Si substituting for C in Ti4AuZnC2 [P-6m2] (1 in 8) was studied in r²SCAN, where its energy of substitution equals 3.56 eV.